Calculated properties

We ran DFT-r2SCAN on Co4Mn3Er2B6 (R-3m) and found that its density is 7.84 g/cm3, its energy relative to competing phases is 188 meV atom⁻¹ and its density of states at the Fermi level is 0.23 per eV per atom. When CuLa2O4 (Cmce) is calculated with DFT-r2SCAN, the density is 7.07 g/cm3, the energy relative to competing phases is 25 meV atom⁻¹ and the cohesive energy of the solid is 6.15 eV per atom. In experiments on CuLa2O4 (Cmce), the density is 7.03 g/cm³ (single crystal, annealed in N2). When Ir2NiO6 (P321) is calculated with DFT-r2SCAN, the density is 10.00 g/cm3, the energy relative to competing phases is 61 meV atom⁻¹, the cohesive energy of the solid is 4.92 eV per atom and the density of states at the Fermi level is 0.43 per eV per atom. We ran DFT-r2SCAN on Ir7Mn13 (P4/m) and found that its density is 12.33 g/cm3, its energy relative to competing phases is -6 meV atom⁻¹, its cohesive energy of the solid is 5.00 eV per atom and its density of states at the Fermi level is 0.46 per eV per atom. We ran DFT-r2SCAN on B3NO6 (C2) and found that its density is 1.32 g/cm3 and its cohesive energy of the solid is 5.91 eV per atom. When CoKCsH3 (Cmcm) is calculated with DFT-r2SCAN, the density is 3.16 g/cm3, the energy relative to competing phases is 237 meV atom⁻¹ and the cohesive energy of the solid is 2.23 eV per atom. We ran DFT-r2SCAN on YAg3 (Pmmn) (no spin) and found that its density is 8.53 g/cm3, its cohesive energy of the solid is 3.43 eV per atom and its density of states at the Fermi level is 0.406 per eV per atom. We ran DFT-r2SCAN on Ba2GaSe3 (Immm) and found that its density is 5.00 g/cm3, its energy relative to competing phases is 193 meV atom⁻¹, its cohesive energy of the solid is 4.05 eV per atom and its density of states at the Fermi level is 0.21 per eV per atom. When Zr4BaSi2 (Pbcm) is calculated with DFT-r2SCAN, the density is 5.23 g/cm3, the energy relative to competing phases is 88 meV atom⁻¹, the cohesive energy of the solid is 5.50 eV per atom and the density of states at the Fermi level is 0.48 per eV per atom. We ran r2SCAN+U+rVV10 on anatase TiO2 (I41/amd) (no spin) and found that its density is 3.88 g/cm3. In the lab, TiO2 (anatase, I41/amd) shows a density of 3.8 g/cm³. When RuNaRbO4 (P-6c2) is calculated with DFT-r2SCAN, the density is 4.28 g/cm3 and the cohesive energy of the solid is 4.18 eV per atom. We ran r2SCAN+rVV10 on CuSn2O3 (P21/c) and found that its density is 7.07 g/cm3, its energy relative to competing phases is 60 meV atom⁻¹, its cohesive energy of the solid is 4.68 eV per atom and its density of states at the Fermi level is 0.10 per eV per atom. We ran DFT-r2SCAN on Ta5ZrC2 (P21/m) and found that its density is 13.59 g/cm3, its energy relative to competing phases is 110 meV atom⁻¹, its cohesive energy of the solid is 8.01 eV per atom and its density of states at the Fermi level is 0.49 per eV per atom. We ran r2SCAN+rVV10 on WPtSe3 (P3) and found that its density is 9.72 g/cm3, its energy relative to competing phases is 52 meV atom⁻¹, its cohesive energy of the solid is 4.99 eV per atom and its density of states at the Fermi level is 0.23 per eV per atom. When AuTa3Sr (Pmma) is calculated with DFT-r2SCAN, the density is 11.57 g/cm3, the energy relative to competing phases is 89 meV atom⁻¹, the cohesive energy of the solid is 6.06 eV per atom and the density of states at the Fermi level is 0.93 per eV per atom. When Al2Ni2O5 (Pmma) is calculated with r2SCAN+U, the density is 4.93 g/cm3 and the energy relative to competing phases is 21 meV atom⁻¹. We ran DFT-r2SCAN on HfCa3O5 (P63/mmc) and found that its density is 4.81 g/cm3, its energy relative to competing phases is 235 meV atom⁻¹ and its cohesive energy of the solid is 6.20 eV per atom. We ran DFT-HSE06 on CoSc2VN4 (P-1) and found that its density is 5.25 g/cm3. When GaNiO3 (R3) is calculated with r2SCAN+U, the density is 6.25 g/cm3 and the energy relative to competing phases is 73 meV atom⁻¹. When Os5Mo2Th3 (R-3m) is calculated with DFT-r2SCAN, the density is 16.29 g/cm3, the energy relative to competing phases is 213 meV atom⁻¹, the cohesive energy of the solid is 6.97 eV per atom and the density of states at the Fermi level is 1.05 per eV per atom. We ran r2SCAN+rVV10 on WTaAlO7 (Cc) and found that its density is 7.67 g/cm3, its energy relative to competing phases is 50 meV atom⁻¹ and its cohesive energy of the solid is 6.88 eV per atom. We ran DFT-r2SCAN on Au5NiCaAs3 (Pm) and found that its density is 11.51 g/cm3, its energy relative to competing phases is 127 meV atom⁻¹, its cohesive energy of the solid is 3.50 eV per atom and its density of states at the Fermi level is 0.31 per eV per atom. When Cd2Sb2O7 (P3121) is calculated with DFT-r2SCAN, the density is 7.04 g/cm3, the energy relative to competing phases is 13 meV atom⁻¹ and the cohesive energy of the solid is 3.96 eV per atom. We ran DFT-r2SCAN on ScF3 (Pnna) and found that its density is 2.61 g/cm3, its energy relative to competing phases is 87 meV atom⁻¹ and its cohesive energy of the solid is 5.83 eV per atom. Measurements on ScF3 (Pm-3m) find a density of 2.5 g/cm³ and a cohesive energy of 5.86 eV per atom (heats of formation). When CuCoVTiCa (Imm2) is calculated with DFT-r2SCAN, the density is 4.94 g/cm3, the energy relative to competing phases is 366 meV atom⁻¹, the cohesive energy of the solid is 3.85 eV per atom and the density of states at the Fermi level is 0.86 per eV per atom. When VCdCaO3Te (P21) is calculated with DFT-r2SCAN, the density is 4.39 g/cm3, the energy relative to competing phases is 112 meV atom⁻¹ and the cohesive energy of the solid is 4.87 eV per atom. When Al2BiSe5 (P21/c) is calculated with r2SCAN+rVV10, the density is 4.80 g/cm3, the energy relative to competing phases is 81 meV atom⁻¹ and the cohesive energy of the solid is 3.62 eV per atom. When RuFePb2O6 (C2/m) is calculated with DFT-r2SCAN, the density is 9.02 g/cm3, the energy relative to competing phases is 48 meV atom⁻¹ and the cohesive energy of the solid is 4.67 eV per atom. When WScP (Pnma) is calculated with DFT-r2SCAN, the density is 9.11 g/cm3, the cohesive energy of the solid is 6.02 eV per atom and the density of states at the Fermi level is 0.351 per eV per atom. When Zr2B2N (P-6m2) is calculated with DFT-r2SCAN, the density is 6.59 g/cm3, the energy relative to competing phases is 38 meV atom⁻¹, the cohesive energy of the solid is 7.09 eV per atom and the density of states at the Fermi level is 0.20 per eV per atom. When Ti3C (R-3) is calculated with DFT-r2SCAN, the density is 4.45 g/cm3, the energy relative to competing phases is 97 meV atom⁻¹, the cohesive energy of the solid is 5.88 eV per atom and the density of states at the Fermi level is 0.99 per eV per atom. When AgCsF6 (Fm-3m) is calculated with DFT-r2SCAN, the density is 2.65 g/cm3, the energy relative to competing phases is 50 meV atom⁻¹ and the cohesive energy of the solid is 2.56 eV per atom.